* La₃Ga₂Al₃O₁₂ (I4₁/acd): DFT-r2SCAN formation energy from the elements -3.19 eV per atom
* InSbSi₂Te₆ (R3): r²SCAN+rVV10 formation energy from the elements -0.22 eV per atom
* spinel magnesium orthogermanate: DFT-r2SCAN formation energy from the elements -2.57 eV per atom
* LiMnCu₆ (Fm3̄m): DFT-r2SCAN formation energy from the elements -0.01 eV per atom
* LiTiPtGa (P6₃mc): DFT-HSE06 formation energy from the elements -0.65 eV per atom
* zinc diphosphide (Pna2₁): r²SCANh formation energy from the elements -0.34 eV per atom [measured: ZnP2 (phase not stated): formation enthalpy -101.7 kJ/mol, or -0.3513 eV/atom (298 K, relative to white phosphorus)]
* Nb₂MnCo₂NiSb₃ (Imm2): DFT-r2SCAN formation energy from the elements -0.32 eV per atom
* GeNb₂O₆ (Pbcn): DFT-HSE06 formation energy from the elements -2.32 eV per atom